Calculated properties

| compound | system | method | remark | quadrupole coupling C_Q of ¹⁷O [MHz] |
|---|---|---|---|---|
| underdense amorphous InGaZnO4 of density 5.53 g/cm³ | O atom (bonded to 1 Ga and 2 Zn; 1.74 Å from the defect) at interstitial H (charge +1; as a hydroxyl; nearest metals Zn at 2.5 Å, In at 2.6 Å, Zn at 2.6 Å, Ga at 2.7 Å and Zn at 2.9 Å) | HSE06 on r2SCAN geometries | such values missed their lab check; a learned potential made the glass; the structure isn't a minimum in HSE06; includes a lasting rearrangement of the glass | 3.70 |